With GGA-PBEsol, we obtain for Si-face 3C-SiC(111) with a 1:1:1 mixed Br/CN/I termination at +3% strain (remark: counted from the hydrogen-terminated face) a surface stress change of -6.00 N/m.

Calculations on ⅓ Br + ⅓ H + ⅓ OLi on the Si face of 3C-SiC(111) at −0.5% strain with GGA-PBEsol (remark: counted from the hydrogen-terminated face) yield a surface stress change of -0.715 N/m.

With VASP (PBE), we obtain for (111)-oriented silicon with 66.7% P and 33.3% Cl surface coverage at +1.2% strain (remark: counted from the hydrogen-terminated face) a surface stress change of 3.44 N/m.

Calculations on Cl/NC-modified Si(111) (θ_Cl = 2/3, θ_NC = 1/3) with GGA-PBEsol (remark: counted from the hydrogen-terminated face) yield a surface stress change of -0.194 N/m.